Computed values

At the transition-state theory on HSE06-D3(BJ)//r²SCAN+rVV10 level, the reaction O-H* + Ta(NMe2)5 → O-Ta(NMe2)4* + HNMe2 (Ta(NMe2)5 = pentakis(dimethylamido)tantalum) at a full inhibitor layer of bis(dimethylamino)dimethylsilane (bound by SiMe2(NMe2)2 + H* → SiC4H12N* + C2H7N; 2.1 per nm²) on amorphous SiO2 surface bearing 4.1 OH groups per nm² (1.45 nm² slab cell, gas phase at 10 Pa) (remark: not checked against measurements; an unconfirmed saddle; one patch of a glass that a learned potential made; the slab has a lower form; with estimated vibrations) shows a Arrhenius activation energy of the reaction from the adsorbed state (250 °C) of 1.50 eV, a log10 of the rate constant of the reaction from the adsorbed state in s⁻¹ (250 °C) of -4.5, a log10 of the reverse rate constant in s⁻¹ (250 °C) of 9.8 and a log10 of the reaction probability per collision (250 °C) of -16.8.
According to transition-state theory on r²SCAN+rVV10, the reaction [C5H7O2]* + MoCp2H2 → H* + [C5H7O2]MoH(C5H5)2 (MoCp2H2 = bis(cyclopentadienyl)dihydridomolybdenum) at a full inhibitor layer of acetylacetone (enol) (bound by Hacac + NH2* → C5H7O2* + NH3; 3.4 per nm²) on amorphous Si3N4 with surface densities of 4.3 NH2 and 4.3 NH per nm² (1.16 nm² slab cell, gas phase at 10 Pa) (remark: not checked against measurements; a structure isn't fully relaxed; from a constrained structure, not a true saddle; its edge-sharing tetrahedra may be unusually reactive; one patch of a glass that a learned potential made; the slab has a lower form; with estimated vibrations) has a Arrhenius activation energy of the reaction from the adsorbed state (250 °C) of 6.29 eV, a log10 of the prefactor of the reaction from the adsorbed state in s⁻¹ (250 °C) of 11.5, a log10 of the rate constant of the reaction from the adsorbed state in s⁻¹ (250 °C) of -49.1 and a log10 of the reaction probability per collision (250 °C) of -60.7.
According to transition-state theory on optB88-vdW//r²SCAN+rVV10, the reaction [C2H3O2]* + Mo(PhEt)2 → [C2H3O2]Mo(PhEt)* + PhEt (Mo(PhEt)2 = bis(ethylbenzene)molybdenum) at a full inhibitor layer of acetic acid (bound by AcOH → C2H3O2* + ½ H2; 5.6 per nm²) on clean (100) surface of TiN (1.78 nm² slab cell, gas phase at 10 Pa) (remark: not checked against measurements; a spectator ligand has slipped on or left its metal; an unconfirmed saddle; with estimated vibrations) has a Arrhenius activation energy of the reaction from the adsorbed state (250 °C) of 3.47 eV, a log10 of the rate constant of the reaction from the adsorbed state in s⁻¹ (250 °C) of -20.6, a log10 of the reverse rate constant in s⁻¹ (250 °C) of -1.8 and a log10 of the reaction probability per collision (250 °C) of -33.0.
At the transition-state theory on r²SCAN+rVV10 level, the reaction O-H* + Hf(NMe2)4 → O-Hf(NMe2)3* + HNMe2 (Hf(NMe2)4 = tetrakis(dimethylamido)hafnium) at a full inhibitor layer of butylamine (bound by BuNH2 + OH* → C4H10N* + H2O; 4.2 per nm²), less one molecule per cell, on amorphous HfO2 surface bearing 6.7 OH groups per nm² (1.19 nm² slab cell, gas phase at 10 Pa) (remark: not checked against measurements; from a constrained structure, not a true saddle; one patch of a glass that a learned potential made; the top may be a constrained point on the way into the layer; with estimated vibrations) shows a Arrhenius activation energy of the reaction from the adsorbed state (250 °C) of 0.60 eV, a log10 of the prefactor of the reaction from the adsorbed state in s⁻¹ (250 °C) of 7.5, a log10 of the rate constant of the reaction from the adsorbed state in s⁻¹ (250 °C) of 1.7 and a log10 of the reaction probability per collision (250 °C) of -9.9.